Computed values

1. SiSeS (Ima2, no. 46): DFT-r2SCAN refractive index for light polarized along the a axis 2.316, refractive index n_b (E ∥ b) 1.928, refractive index n_c (E ∥ c) 1.972
2. HgGeS (P3m1, no. 156): DFT-r2SCAN refractive index n_⊥ for polarisation normal to c 3.487, refractive index n_c (E ∥ c) 2.989
3. AgBS2 (R3c, no. 161): DFT-r2SCAN refractive index n_⊥ for polarisation normal to c 2.376, refractive index n_c (E ∥ c) 2.001
4. CdS (P6_3mc, no. 186): r2SCAN and r2SCAN+rVV10 refractive index n_⊥ for polarisation normal to c 2.330, refractive index n_c (E ∥ c) 2.336 [lab value: CdS (hexagonal, P63mc): refractive index 2.507 (single crystal, at 589 nm, in the basal plane, 298 K); CdS (phase not stated): refractive index 2.34 (single crystal, at 225.4 nm, along c, uniaxial (hexagonal) crystal)]
5. MgZnTe2 (Cm): r2SCAN and r2SCAN+rVV10 index of refraction (polarization at polar angle 10° from z, azimuth 180° from x) 2.464, refractive index n_b (E ∥ b) 2.499, index of refraction (polarization at polar angle 80° from z, azimuth 0° from x) 2.517
6. Pb9TiO11 (P4, no. 75): r2SCAN and r2SCAN+rVV10 refractive index n_⊥ for polarisation normal to c 2.552, refractive index n_c (E ∥ c) 2.338
7. HgAsP (P3m1, no. 156): DFT-r2SCAN refractive index n_⊥ for polarisation normal to c 3.893, refractive index n_c (E ∥ c) 3.261
8. ordered RuSe0.5S1.5 (P2_1, no. 4): DFT-r2SCAN index of refraction (polarization at polar angle 47° from z, azimuth 0° from x) 3.849, refractive index n_b (E ∥ b) 3.868, index of refraction (polarization at polar angle 43° from z, azimuth 180° from x) 3.898
9. Pb3Ga3Ge2SbO14 (P321, no. 150): DFT-r2SCAN refractive index n_⊥ for polarisation normal to c 2.033, refractive index n_c (E ∥ c) 2.020
10. MgBeTe2 (P-4m2, no. 115): r2SCAN and r2SCAN+rVV10 refractive index n_⊥ for polarisation normal to c 2.438, refractive index n_c (E ∥ c) 2.431
11. Si2TeSe3 (Cm): r2SCAN and r2SCAN+rVV10 index of refraction (polarization at polar angle 63° from z, azimuth 180° from x) 2.050, index of refraction (polarization at polar angle 27° from z, azimuth 0° from x) 2.236, refractive index n_b (E ∥ b) 2.578
12. Bi7O5F11 (C2): DFT-r2SCAN refractive index n_b (E ∥ b) 1.916, index of refraction (polarization at polar angle 84° from z, azimuth 180° from x) 1.982, index of refraction (polarization at polar angle 6° from z, azimuth 0° from x) 2.059
13. ordered ZnSe0.5S0.5 (R3m, no. 160): DFT-r2SCAN refractive index n_⊥ for polarisation normal to c 2.433, refractive index n_c (E ∥ c) 2.428
14. RbVO2(SO4) (P2_12_12_1, no. 19): DFT-r2SCAN refractive index for light polarized along the a axis 1.870, refractive index n_b (E ∥ b) 1.694, refractive index n_c (E ∥ c) 1.719
15. BaB2S4 (Cc, no. 9): DFT-r2SCAN index of refraction (polarization at polar angle 55° from z, azimuth 0° from x) 2.043, refractive index n_b (E ∥ b) 2.143, index of refraction (polarization at polar angle 35° from z, azimuth 180° from x) 2.199
16. CaHfV2O8 (I-4m2, no. 119): DFT-r2SCAN refractive index n_⊥ for polarisation normal to c 2.003, refractive index n_c (E ∥ c) 2.212